According to PBE, MgZnO2 in Cmmm (+1.6% biaxial strain in the (001) plane) has a d_max from O to its first coordination shell of 2.041 angstrom and a perpendicular strain ε_⊥ along the (001) normal of -1.403 %. At the r2SCAN level, triclinic ordered Hf0.25Ti0.25Zr0.5O2 in P-1 (+3% biaxial strain in the (001) plane) shows a d_max from O to its first coordination shell of 2.153 angstrom and a perpendicular strain ε_⊥ along the (001) normal of -2.277 %. At the PBEsol level, orthorhombic Ti2N2O in Cmc2_1 (+0.5% uniaxial strain along [100]) shows a d_max from O to its first coordination shell of 1.812 angstrom and a mean lateral strain ε_lat of -0.218 %. According to PBE, orthorhombic Ta2O5 in Cmmm (-1.5% biaxial strain in the (001) plane) has a d_max from O to its first coordination shell of 2.191 angstrom and a perpendicular strain ε_⊥ along the (001) normal of 0.168 %. At the PBE level, BaCaZr2O6 in Imm2 (-1.5% uniaxial strain along [100]) shows a d_max from O to its first coordination shell of 2.151 angstrom and a mean lateral strain ε_lat of 0.403 %. According to PBE, B-phase VO2 (+2% biaxial strain in the (100) plane) has a d_max from O to its first coordination shell of 2.068 angstrom and a perpendicular strain ε_⊥ along the (100) normal of -2.323 %. At the PBEsol level, monoclinic ordered Mg0.6Zn0.4O in C2/m (+1.5% uniaxial strain along [001]) shows a d_max from O to its first coordination shell of 2.144 angstrom and a mean lateral strain ε_lat of -0.319 %. At the PBE level, Ba2Hf2O5S in Pmmm (at 6 GPa) shows a d_max from O to its first coordination shell of 2.342 angstrom and a change in cell volume of -4.184 %. According to r2SCAN, alpha-Bi2O3 (-3% biaxial strain in the (010) plane) has a d_max from O to its first coordination shell of 2.613 angstrom and a perpendicular strain ε_⊥ along the (010) normal of 3.678 %. At the PBE level, orthorhombic Ru2LaNaO6 in Amm2 (+3% biaxial strain in the (001) plane) shows a d_max from O to its first coordination shell of 2.096 angstrom and a perpendicular strain ε_⊥ along the (001) normal of -2.869 %. According to PBE, orthorhombic ordered HfSn0.5Si0.5O4 in Cmm2 (-0.75% biaxial strain in the (010) plane) has a d_max from O to its first coordination shell of 2.110 angstrom and a perpendicular strain ε_⊥ along the (010) normal of 0.334 %. At the PBEsol level, monoclinic TaNO in C2/m (+0.8% uniaxial strain along [100]) shows a d_max from O to its first coordination shell of 1.975 angstrom and a mean lateral strain ε_lat of -0.240 %.